Relaxed structures from a DFT study of these cases:
- an O vacancy with added Cl near the interface of orthorhombic HfO2(100) on amorphous SiO2
- an O vacancy near the interface of orthorhombic HfO2(100) on amorphous SiO2

They can include metastable forms and reference structures, such as a clean host or a free molecule. Learned potentials proposed many of the starting structures, and made any amorphous part.

A periodic cell (ClHf50O173Si37, charge +1), relaxed in r2SCAN:
261
Lattice="11.2608 0 0 0.0512 11.2991 0 0 0 25.829" pbc="T T T"
O 9.628 7.981 0.011
O 11.147 10.232 0.026
O 6.699 1.079 0.124
O 2.855 6.025 0.15
O 4.918 7.656 0.209
O 9.263 1.895 0.282
O 0.321 6.759 0.327
O 7.223 8.842 0.278
O 4.847 4.136 0.422
O 2.433 10.923 0.384
Hf 2.405 1.835 0.936
Hf 9.07 4.105 0.929
Hf 1.079 4.951 0.932
Hf 3.535 9.304 1.083
Hf 11.248 8.579 1.172
Hf 6.802 10.695 1.238
Hf 5.876 2.782 1.336
Hf 4.608 5.882 1.257
Hf 10.421 0.607 1.418
Hf 8.191 7.375 1.399
O 8.753 10.691 1.744
O 4.226 1.579 1.778
O 10.863 3.674 1.827
O 6.543 6.172 1.866
O 1.846 8.411 1.892
O 0.948 1.079 2.445
O 7.676 3.307 2.402
O 2.02 3.385 2.43
O 5.33 10.04 2.395
O 9.9 7.888 2.548
O 8.857 5.574 2.566
O 4.152 7.871 2.637
O 6.472 1.004 2.708
O 3.236 5.553 2.65
O 10.998 10.181 2.66
O 0.728 6.083 2.945
O 5.302 3.948 3.045
O 7.488 8.595 3.008
O 3.023 10.655 3.009
O 9.769 1.605 3.11
Hf 4.603 0.498 3.584
Hf 0.27 2.826 3.59
Hf 7.031 5.077 3.619
Hf 2.417 7.278 3.592
Hf 9.242 9.644 3.69
Hf 5.634 8.538 3.942
Hf 7.925 1.793 3.991
Hf 3.426 4.037 3.992
Hf 10.268 6.262 3.994
Hf 1.264 10.823 3.955
O 3.476 1.935 4.45
O 10.298 4.197 4.508
O 5.802 6.471 4.475
O 1.25 8.729 4.494
O 8.064 11.034 4.516
O 0.507 1.268 5.012
O 7.277 3.536 5.043
O 9.531 8.058 5.041
O 5.045 10.295 5.003
O 2.74 5.782 5.099
O 1.669 3.517 5.203
O 8.431 5.787 5.195
O 3.926 8.027 5.235
O 10.668 10.322 5.229
O 6.145 1.273 5.286
O 4.657 4.22 5.72
O 0.164 6.482 5.724
O 6.915 8.764 5.686
O 2.45 11.019 5.71
O 9.119 1.994 5.755
Hf 2.299 1.772 6.244
Hf 4.561 6.298 6.244
Hf 0.075 8.579 6.228
Hf 6.825 10.829 6.244
Hf 9.076 4.049 6.257
Hf 10.325 0.602 6.573
Hf 5.856 2.844 6.617
Hf 1.362 5.088 6.626
Hf 8.084 7.375 6.563
Hf 3.638 9.615 6.579
O 6.399 6.18 7.114
O 1.913 8.473 7.112
O 4.12 1.721 7.165
O 10.893 3.926 7.159
O 8.64 10.752 7.151
O 0.826 1.107 7.582
O 9.865 7.906 7.625
O 5.394 10.171 7.617
O 7.626 3.398 7.703
O 3.155 5.601 7.657
O 8.759 5.633 7.817
O 4.264 7.912 7.842
O 11.019 10.14 7.772
O 6.515 1.117 7.926
O 1.987 3.341 7.887
O 0.77 6.206 8.344
O 7.497 8.491 8.337
O 3.061 10.746 8.344
O 9.733 1.697 8.425
O 5.282 3.905 8.41
Hf 2.49 7.392 8.829
Hf 9.205 9.667 8.82
Hf 4.727 0.595 8.894
Hf 0.179 2.819 8.895
Hf 6.944 5.171 8.882
Hf 1.217 10.78 9.127
Hf 3.466 3.972 9.246
Hf 10.164 6.374 9.15
Hf 7.885 1.898 9.312
Hf 5.681 8.622 9.265
O 5.672 6.525 9.699
O 1.233 8.726 9.657
O 3.532 1.918 9.912
O 10.347 4.301 9.855
O 8.249 11.18 9.963
O 0.632 1.205 10.121
O 2.744 5.761 10.175
O 9.528 8.104 10.215
O 5.116 10.382 10.198
O 10.659 10.317 10.277
O 7.276 3.675 10.396
O 8.399 5.895 10.383
O 1.636 3.479 10.541
O 3.844 8.105 10.546
O 6.146 1.41 10.576
O 4.584 4.236 11.045
O 0.032 6.524 10.978
O 6.914 8.859 10.973
O 9.101 2.172 11.142
O 2.329 10.826 11.093
Hf 4.445 6.322 11.427
Hf 0.066 8.614 11.39
Hf 2.216 1.551 11.457
Hf 9.045 4.218 11.497
Hf 9.767 0.309 11.593
Hf 1.291 5.169 11.572
Hf 6.612 10.879 11.637
Hf 8.167 7.474 11.824
Hf 5.938 3.014 12.072
O 6.343 6.23 12.161
O 1.72 8.256 12.336
Hf 3.292 9.421 12.262
O 10.897 4.137 12.536
O 8.325 10.942 12.579
O 2.758 5.945 12.763
O 10.8 10.152 12.802
O 3.489 1.166 12.94
O 9.853 7.997 12.88
Cl 0.296 1.31 13.028
O 8.75 5.724 12.964
O 5.07 10.366 13.041
O 6.075 1.236 13.097
O 7.523 3.7 13.229
O 4.583 7.594 13.201
O 1.954 3.544 13.333
O 7.245 8.153 13.538
O 4.667 3.499 13.564
Si 6.077 7.088 13.591
Si 4.748 0.536 13.759
Si 0.439 3.999 13.937
Si 10.222 9.167 13.967
O 2.677 9.909 14.126
Si 7.838 5.058 14.155
O 0.769 5.571 14.286
Si 3.308 3.607 14.368
Si 2.327 6.155 14.37
O 6.49 5.881 14.633
O 0.266 8.745 14.8
O 11.092 3.07 15.035
O 3.205 5.038 15.126
Si 1.828 9.008 15.144
O 9.095 9.547 15.056
O 2.467 7.509 15.174
O 4.705 0.702 15.382
O 2.886 2.477 15.451
O 8.785 4.983 15.465
O 0.398 0.464 15.935
Si 11.091 1.946 16.208
Si 4.083 1.871 16.361
O 9.523 1.743 16.537
O 5.069 3.165 16.527
O 9.51 7.383 16.461
Si 9.15 8.97 16.587
O 1.748 9.636 16.649
Si 9.408 5.797 16.747
O 10.808 5.075 17.14
Si 0.519 10.595 17.093
O 7.487 3.139 17.329
O 10.364 9.794 17.3
O 0.62 2.694 17.401
O 7.727 9.157 17.382
Si 8.7 2.233 17.835
Si 6.017 3.607 17.763
O 3.627 1.442 17.858
O 8.568 5.584 18.085
Si 11.078 3.854 18.195
O 6.037 5.178 18.178
O 0.759 0.096 18.468
O 8.118 0.942 18.59
O 9.716 3.131 18.737
Si 7.036 8.932 18.862
O 5.545 2.74 19.04
Si 7.295 5.835 19.009
O 5.424 9.072 19.148
Si 4.213 1.874 19.334
O 7.287 7.407 19.285
O 0.718 4.333 19.408
O 1.318 6.918 19.689
Si 8.418 0.111 19.938
O 7.757 9.97 19.866
Si 0.319 10.961 19.945
O 0.568 9.383 19.978
O 4.649 0.548 20.119
O 10.032 11.237 20.153
O 3.275 2.705 20.383
O 7.473 5.097 20.428
Si 1.196 5.471 20.406
O 3.078 8.78 20.443
Si 1.546 8.269 20.557
Si 4.689 8.813 20.593
O 2.656 5.152 20.984
O 1.035 0.469 21.095
O 7.902 0.98 21.171
O 5.1 4.365 21.189
O 5.186 7.448 21.318
Si 3.586 3.932 21.433
Si 4.687 0.198 21.705
Si 6.59 4.65 21.702
O 0.172 5.565 21.657
O 5.12 9.939 21.683
O 1.021 8.001 22.075
O 7.242 3.311 22.298
O 3.27 0.413 22.39
Si 7.22 1.712 22.398
Si 1.701 0.673 22.535
O 5.719 1.133 22.524
O 6.481 5.798 22.841
Si 0.422 6.674 22.811
Si 5.447 7.046 22.867
O 3.416 3.684 23.033
O 1.418 2.154 23.129
O 4.062 6.723 23.623
O 1.211 10.898 23.637
O 8.085 1.39 23.738
O 10.322 6.792 23.665
O 6.16 8.245 23.72
O 1.585 6.253 23.836
Si 2.538 2.853 24.112
Si 2.8 6.977 24.636
O 3.33 1.738 24.953
Si 7.9 1.915 25.229
Si 10.127 6.433 25.244
O 2.622 8.5 25.154
Si 5.856 8.691 25.221
Si 1.135 11.072 25.222
O 1.882 3.576 25.471
O 10.627 4.778 25.485
O 7.41 3.416 25.594
O 5.185 10.114 25.613
O 0.582 1.242 25.75
O 8.586 5.883 25.797

A periodic cell (ClHf50O173Si37, charge +1), relaxed in r2SCAN:
261
Lattice="11.2608 0 0 0.0512 11.2991 0 0 0 25.829" pbc="T T T"
O 9.632 7.999 0.011
O 11.151 10.248 0.028
O 6.698 1.095 0.121
O 2.864 6.037 0.18
O 4.929 7.657 0.217
O 9.262 1.921 0.307
O 0.322 6.776 0.342
O 7.227 8.858 0.273
O 4.846 4.154 0.422
O 2.437 10.932 0.393
Hf 2.402 1.854 0.943
Hf 9.068 4.129 0.94
Hf 1.08 4.965 0.933
Hf 3.536 9.302 1.071
Hf 11.241 8.599 1.181
Hf 6.794 10.709 1.235
Hf 5.872 2.8 1.339
Hf 4.611 5.888 1.284
Hf 10.418 0.624 1.427
Hf 8.188 7.395 1.399
O 8.747 10.711 1.744
O 4.217 1.605 1.791
O 10.859 3.699 1.841
O 6.549 6.189 1.871
O 1.841 8.433 1.891
O 7.666 3.329 2.41
O 2.012 3.405 2.433
O 5.313 10.066 2.39
O 0.939 1.102 2.464
O 8.855 5.593 2.571
O 4.145 7.888 2.634
O 9.888 7.911 2.553
O 6.466 1.023 2.7
O 3.224 5.576 2.671
O 10.99 10.201 2.668
O 5.287 3.98 3.041
O 0.718 6.109 2.957
O 7.474 8.622 3.003
O 3.008 10.678 3.039
O 9.763 1.622 3.12
Hf 4.593 0.523 3.59
Hf 0.258 2.847 3.599
Hf 7.022 5.099 3.626
Hf 2.406 7.304 3.597
Hf 9.228 9.668 3.694
Hf 5.62 8.563 3.942
Hf 7.914 1.811 3.991
Hf 3.407 4.058 4.003
Hf 10.257 6.285 4
Hf 1.251 10.844 3.971
O 3.453 1.953 4.469
O 10.286 4.216 4.519
O 5.783 6.493 4.473
O 1.23 8.751 4.499
O 8.039 11.052 4.51
O 7.261 3.553 5.043
O 9.514 8.081 5.043
O 5.021 10.314 5.004
O 0.488 1.298 5.053
O 2.715 5.807 5.114
O 1.65 3.542 5.212
O 8.415 5.806 5.195
O 3.905 8.05 5.228
O 10.649 10.347 5.239
O 6.112 1.293 5.262
O 4.638 4.244 5.719
O 0.134 6.501 5.74
O 6.896 8.784 5.683
O 2.411 11.043 5.74
O 9.099 2.006 5.761
Hf 4.537 6.321 6.24
Hf 0.052 8.607 6.239
Hf 6.804 10.851 6.237
Hf 2.269 1.799 6.262
Hf 9.064 4.067 6.257
Hf 10.316 0.626 6.598
Hf 5.833 2.86 6.606
Hf 1.333 5.114 6.639
Hf 8.068 7.4 6.562
Hf 3.597 9.63 6.582
O 6.379 6.207 7.106
O 1.888 8.468 7.106
O 8.631 10.77 7.137
O 4.087 1.738 7.177
O 10.874 3.934 7.182
O 9.846 7.935 7.63
O 5.357 10.183 7.605
O 0.824 1.135 7.678
O 7.604 3.414 7.688
O 3.135 5.612 7.671
O 8.744 5.652 7.813
O 4.225 7.918 7.829
O 11.015 10.174 7.795
O 6.482 1.118 7.868
O 1.963 3.362 7.897
O 7.481 8.509 8.33
O 9.729 1.709 8.415
O 5.257 3.907 8.397
O 0.743 6.23 8.363
O 3.016 10.745 8.371
Hf 2.456 7.421 8.84
Hf 9.192 9.704 8.829
Hf 4.707 0.596 8.867
Hf 0.156 2.843 8.93
Hf 6.925 5.188 8.87
Hf 3.435 4.033 9.23
Hf 10.126 6.416 9.16
Hf 5.653 8.603 9.231
Hf 1.178 10.843 9.201
Hf 7.855 1.903 9.27
O 5.613 6.503 9.665
O 1.212 8.774 9.657
O 3.486 1.904 9.937
O 10.337 4.343 9.863
O 8.161 11.188 9.9
O 2.706 5.792 10.184
O 9.517 8.15 10.222
O 5.079 10.37 10.17
O 0.552 1.273 10.345
O 10.625 10.37 10.307
O 7.239 3.697 10.367
O 8.373 5.931 10.382
O 6.087 1.42 10.501
O 1.639 3.524 10.518
O 3.824 8.112 10.546
O 6.802 8.774 10.945
O 9.026 2.165 11.014
O 4.567 4.232 11.028
O 11.247 6.569 11
O 2.276 10.857 11.142
Hf 4.444 6.327 11.415
Hf 0.065 8.684 11.4
Hf 2.268 1.616 11.464
Hf 8.994 4.216 11.471
Hf 6.577 10.827 11.549
Hf 1.222 5.2 11.568
Hf 9.661 0.333 11.682
Hf 8.173 7.551 11.855
Hf 5.922 2.994 12.017
O 6.348 6.25 12.145
O 1.723 8.228 12.315
Hf 3.285 9.418 12.26
O 8.327 10.472 12.345
O 10.878 3.894 12.444
O 2.792 5.832 12.729
O 8.795 5.753 12.947
O 9.876 8.166 12.875
O 10.957 10.35 12.852
O 3.502 1.054 12.955
O 6.121 1.172 13.009
O 5.106 10.3 13.014
O 7.472 3.762 13.149
O 1.923 3.228 13.232
O 4.56 7.555 13.21
O 4.628 3.386 13.521
Si 6.065 7.075 13.585
O 7.236 8.141 13.574
Si 4.816 0.471 13.731
Cl 9.451 1.459 13.789
Si 0.43 3.797 13.83
O 0.756 5.414 13.999
Si 10.282 9.331 13.965
Si 7.846 5.075 14.116
O 2.753 9.786 14.164
Si 3.262 3.402 14.319
Si 2.299 6.012 14.302
O 6.489 5.865 14.619
O 0.289 8.774 14.781
O 0.1 2.951 15.082
O 3.048 4.824 15.075
O 2.38 7.343 15.143
Si 1.857 8.896 15.146
O 9.154 9.624 15.082
O 4.834 0.643 15.354
O 2.93 2.297 15.446
O 8.799 4.96 15.419
O 0.509 0.379 15.991
Si 4.177 1.786 16.345
Si 11.194 1.856 16.273
O 9.546 7.365 16.387
O 5.112 3.122 16.485
O 9.633 1.686 16.645
Si 9.212 8.957 16.578
Si 9.436 5.779 16.694
O 1.817 9.488 16.666
O 10.824 5.019 17.071
Si 0.622 10.486 17.123
O 7.544 3.135 17.274
O 10.449 9.717 17.33
O 7.792 9.138 17.386
O 0.667 2.643 17.485
Si 6.068 3.595 17.708
O 3.738 1.367 17.849
Si 8.736 2.24 17.861
O 8.608 5.611 18.046
O 6.082 5.173 18.108
Si 11.099 3.847 18.189
O 0.981 11.258 18.497
O 8.061 1 18.634
O 9.726 3.169 18.761
Si 7.087 8.93 18.863
O 5.595 2.76 19.006
Si 7.324 5.83 18.965
O 5.477 9.103 19.166
Si 4.287 1.866 19.32
O 7.292 7.395 19.276
O 0.725 4.397 19.379
O 1.365 6.955 19.718
Si 8.453 0.123 19.93
O 7.839 9.958 19.857
O 10.035 0.036 20.009
Si 0.364 10.956 19.959
O 4.747 0.571 20.141
O 0.517 9.375 20.136
O 3.317 2.695 20.344
O 7.489 5.079 20.378
Si 1.222 5.497 20.405
O 3.098 8.848 20.43
Si 1.585 8.291 20.61
Si 4.713 8.842 20.598
O 2.675 5.134 20.974
O 1.04 0.496 21.112
O 7.974 0.912 21.231
O 5.122 4.353 21.169
O 5.169 7.461 21.32
Si 3.61 3.915 21.412
Si 4.729 0.215 21.725
Si 6.617 4.641 21.662
O 0.2 5.58 21.66
O 5.144 9.951 21.706
O 1.144 7.971 22.144
O 7.283 3.303 22.25
O 3.297 0.447 22.376
Si 7.268 1.707 22.406
Si 1.726 0.691 22.542
O 5.765 1.136 22.555
O 6.505 5.797 22.797
Si 0.469 6.657 22.839
Si 5.457 7.033 22.859
O 3.444 3.666 23.015
O 1.431 2.167 23.141
O 4.082 6.692 23.632
O 1.244 10.913 23.645
O 10.359 6.806 23.673
O 6.167 8.227 23.722
O 8.124 1.424 23.758
O 1.605 6.195 23.878
Si 2.557 2.868 24.114
Si 2.821 6.96 24.645
O 3.34 1.752 24.965
O 2.64 8.49 25.143
Si 7.905 1.938 25.245
Si 5.86 8.689 25.218
Si 1.141 11.088 25.229
Si 10.135 6.451 25.25
O 1.894 3.593 25.472
O 10.629 4.793 25.494
O 7.408 3.437 25.605
O 5.186 10.115 25.603
O 0.585 1.256 25.761
O 8.591 5.903 25.797

A periodic cell (ClHf50O173Si37, charge -3), relaxed in r2SCAN:
261
Lattice="11.2608 0 0 0.0512 11.2991 0 0 0 25.829" pbc="T T T"
O 11.186 10.2 0.037
O 2.884 5.977 0.086
O 9.658 7.959 0.106
O 6.739 1 0.184
O 9.303 1.883 0.2
O 4.951 7.545 0.155
O 0.387 6.781 0.301
O 7.261 8.76 0.251
O 4.818 4.045 0.374
O 2.476 10.895 0.386
Hf 9.102 4.082 0.876
Hf 2.41 1.837 0.964
Hf 1.112 4.993 1.022
Hf 3.582 9.281 1.104
Hf 11.247 8.564 1.225
Hf 4.602 5.784 1.251
Hf 6.851 10.554 1.308
Hf 10.448 0.654 1.422
Hf 5.881 2.748 1.363
Hf 8.16 7.291 1.553
O 8.834 10.791 1.71
O 4.224 1.554 1.779
O 10.925 3.58 1.757
O 6.541 6.071 1.765
O 1.888 8.379 1.857
O 5.24 10.023 2.345
O 0.986 1.079 2.447
O 7.673 3.283 2.395
O 9.021 5.437 2.442
O 2.042 3.357 2.45
O 3.12 5.526 2.571
O 4.2 7.789 2.606
O 9.903 7.937 2.626
O 11.036 10.213 2.655
O 6.463 0.963 2.751
O 7.457 9.015 2.809
O 0.676 6.097 2.923
O 5.257 4.011 2.965
O 3.009 10.624 3.014
O 9.782 1.621 3.117
Hf 4.604 0.439 3.594
Hf 0.257 2.85 3.597
Hf 7.115 5.181 3.593
Hf 2.434 7.273 3.58
Hf 9.271 9.729 3.677
Hf 5.773 8.377 3.91
Hf 7.913 1.827 4.004
Hf 3.448 4.037 3.983
Hf 10.149 6.311 3.997
Hf 1.277 10.842 3.973
O 3.491 1.931 4.443
O 10.297 4.184 4.506
O 5.69 6.354 4.474
O 1.263 8.743 4.461
O 8.11 11.086 4.566
O 0.521 1.291 5.018
O 5.107 10.259 4.979
O 7.267 3.555 5.057
O 2.744 5.777 5.071
O 9.513 8.137 5.082
O 1.667 3.536 5.194
O 3.945 7.993 5.178
O 10.709 10.354 5.214
O 6.137 1.277 5.314
O 8.489 5.75 5.277
O 9.133 2.002 5.746
O 4.613 4.17 5.746
O 0.144 6.5 5.698
O 6.93 8.739 5.664
O 2.489 11.034 5.715
Hf 2.299 1.814 6.227
Hf 4.571 6.274 6.242
Hf 0.089 8.593 6.214
Hf 9.094 4.029 6.284
Hf 6.82 10.846 6.266
Hf 3.68 9.559 6.497
Hf 10.338 0.611 6.582
Hf 5.878 2.841 6.647
Hf 1.357 5.127 6.609
Hf 8.119 7.39 6.577
O 1.942 8.358 7.014
O 6.433 6.189 7.089
O 4.071 1.73 7.223
O 10.919 3.954 7.171
O 8.651 10.779 7.162
O 0.85 1.141 7.584
O 3.156 5.622 7.65
O 9.906 7.912 7.641
O 5.389 10.18 7.612
O 7.633 3.425 7.702
O 11.052 10.166 7.741
O 4.323 7.903 7.806
O 2.032 3.375 7.88
O 8.791 5.651 7.875
O 6.46 1.153 7.961
O 0.789 6.204 8.34
O 7.514 8.517 8.332
O 3.05 10.422 8.302
O 9.75 1.761 8.377
O 5.305 4.003 8.382
Hf 2.517 7.433 8.783
Hf 9.261 9.681 8.823
Hf 4.402 0.526 8.899
Hf 0.227 2.818 8.88
Hf 6.95 5.235 8.884
Hf 10.214 6.428 9.18
Hf 1.277 10.837 9.174
Hf 7.878 1.87 9.274
Hf 3.525 4.046 9.256
Hf 5.687 8.701 9.269
O 1.201 8.67 9.601
O 5.695 6.619 9.698
O 8.346 11.185 9.93
O 10.522 4.367 9.955
O 0.44 1.246 10.197
O 2.744 5.806 10.161
O 9.557 8.129 10.241
O 4.054 2.149 10.257
O 7.278 3.706 10.348
O 10.695 10.308 10.26
O 5.133 10.476 10.256
O 8.441 5.912 10.402
O 1.763 3.404 10.465
O 3.856 8.207 10.549
O 6.453 1.394 10.717
O 4.658 4.453 11.044
O 0.103 6.59 11.005
O 6.964 8.897 10.972
O 9.17 2.235 11.109
Hf 2.333 1.426 11.178
O 2.018 10.611 11.16
Hf 4.408 6.445 11.442
Hf 0.197 8.676 11.394
Hf 9.92 0.395 11.542
Hf 9.029 4.221 11.48
Hf 1.242 5.086 11.462
Hf 6.717 10.89 11.695
Hf 8.198 7.507 11.821
Hf 5.846 2.961 11.889
O 6.348 6.352 12.135
Hf 3.276 9.582 12.362
O 1.783 8.309 12.462
O 10.863 4.239 12.594
O 8.441 11.057 12.573
O 2.608 5.968 12.736
O 3.451 0.666 12.78
O 10.859 10.204 12.819
O 9.893 8.034 12.88
Cl 0.441 1.365 12.988
O 8.726 5.736 12.972
O 6.016 1.225 13.102
O 7.427 3.713 13.154
O 5.234 10.233 13.156
O 4.548 7.554 13.291
O 4.491 3.268 13.414
O 1.873 3.623 13.365
Si 6.081 7.124 13.59
O 7.274 8.166 13.587
Si 4.757 0.426 13.727
Si 10.247 9.216 13.941
Si 0.392 4.052 13.986
Si 7.773 5.036 14.092
Si 3.246 3.606 14.303
O 2.729 9.902 14.296
Si 2.296 6.15 14.367
O 0.75 5.551 14.53
O 6.454 5.873 14.609
O 0.248 8.791 14.854
O 10.999 3.051 15.017
O 3.299 5.056 15.031
O 9.101 9.581 15.038
Si 1.819 8.978 15.214
O 2.424 7.468 15.252
O 4.624 0.68 15.353
O 2.817 2.506 15.435
O 8.72 4.941 15.431
O 0.363 0.441 15.946
Si 11.051 1.93 16.175
Si 4.018 1.859 16.299
O 9.45 7.366 16.429
O 5.044 3.127 16.479
Si 9.117 8.962 16.538
O 9.492 1.698 16.553
Si 9.347 5.773 16.683
O 1.693 9.6 16.74
O 10.743 5.068 17.131
Si 0.46 10.578 17.107
O 7.45 3.094 17.334
O 7.679 9.145 17.334
O 10.301 9.776 17.322
O 0.571 2.694 17.378
Si 5.971 3.571 17.717
O 3.567 1.452 17.818
Si 8.672 2.201 17.839
O 8.506 5.557 18.026
O 5.978 5.147 18.123
Si 11.028 3.849 18.173
O 0.654 0.125 18.476
O 8.1 0.917 18.617
O 9.677 3.116 18.736
Si 6.99 8.904 18.804
Si 7.237 5.803 18.948
O 5.49 2.727 19.006
O 5.382 9.053 19.109
O 7.229 7.376 19.218
Si 4.155 1.864 19.293
O 0.652 4.34 19.398
O 1.294 6.907 19.686
O 7.712 9.919 19.831
O 0.599 9.389 19.937
Si 8.374 0.056 19.951
Si 0.275 10.954 19.959
O 4.595 0.53 20.067
O 9.977 11.146 20.198
O 3.233 2.688 20.361
O 7.419 5.062 20.362
Si 1.15 5.463 20.41
O 3.074 8.735 20.451
Si 1.53 8.257 20.554
Si 4.684 8.793 20.578
O 2.615 5.119 20.958
O 0.954 0.475 21.12
O 7.838 0.894 21.191
O 5.059 4.338 21.171
O 5.223 7.443 21.287
Si 3.545 3.906 21.434
O 5.114 9.944 21.639
Si 4.637 0.193 21.66
Si 6.56 4.616 21.658
O 0.135 5.583 21.66
O 0.96 8.021 22.052
O 7.232 3.273 22.219
O 3.213 0.381 22.32
Si 7.169 1.681 22.4
O 5.643 1.157 22.472
Si 1.657 0.669 22.556
O 6.497 5.769 22.783
Si 0.407 6.689 22.832
Si 5.467 7.025 22.848
O 3.38 3.66 23.022
O 1.391 2.159 23.12
O 4.072 6.675 23.549
O 1.211 10.882 23.648
O 8.007 1.358 23.737
O 10.327 6.823 23.696
O 6.177 8.216 23.689
O 1.622 6.265 23.77
Si 2.51 2.844 24.143
Si 2.838 6.962 24.613
O 3.304 1.697 24.919
O 2.692 8.487 25.091
Si 5.892 8.612 25.226
Si 7.88 1.86 25.259
Si 10.135 6.451 25.296
Si 1.17 11.037 25.251
O 1.889 3.569 25.493
O 10.669 4.809 25.502
O 7.386 3.366 25.585
O 5.214 10.033 25.598
O 0.623 1.219 25.734
O 8.592 5.876 25.766
